Crystal, Case, Theory, Remark, Result
pristine α-quartz SiO2(0001) reconstructed to close the surface with siloxane bridges, "reaction AlMe3 → AlMe2* + Me* (dissociative adsorption), slab area 1.44 nm² per cell", r2SCAN+rVV10, another bond may react more easily; may be largely strain, post-reaction bond distance R(Al-O) of the newly formed bond 1.99 Å; post-reaction bond distance R(C-Si) of the newly formed bond 1.84 Å
amorphous Ta2O5 surface with 4.7 OH groups per square nanometer, "reaction O-AlMe2* + H2O → O-AlMe(OH)* + CH4 (co-reactant's ligand exchange; following O-H* + AlMe3 → O-AlMe2* + CH4; the grafted Al is bonded to one O and one OH of the surface), slab area 1.27 nm² per cell", r2SCAN+rVV10, one patch of a glass that a learned potential made, post-reaction bond distance R(Al-O) of the newly formed bond 1.73 Å; post-reaction bond distance R(H-O) of the newly formed bond 0.97 Å
hydroxylated hexagonal La2O3(0001) with a surface OH concentration of 10.0 × 10¹⁴ cm⁻², "reaction O-H* + O-AlMe(OiPr)* → (O)2Al(OiPr)* + CH4 (later ligand exchange; following O-H* + AlMe2(OiPr) → O-AlMe(OiPr)* + CH4; the grafted Al is bonded to one O and one OH of the surface), periodic surface cell, 1.20 nm²", r2SCAN+rVV10, may be largely strain, Al-O internuclear distance across the new bond in the optimized product structure 1.75 Å